Calculated properties

Q: What does GGA-PBEsol give for GaInAsP(11-20) surface (space group P3m1) (4.1 Å film) (remark: doubtful: it includes the strain energy of another functional's geometry)?
A: The surface energy is 0.55 J/m2.

Task: estimate the PBE0@PBE result for Na2CO3 (space group C2/m).
Answer: calculated widest gap near the Fermi level 6.429 eV and calculated gap between filled and empty levels 6.429 eV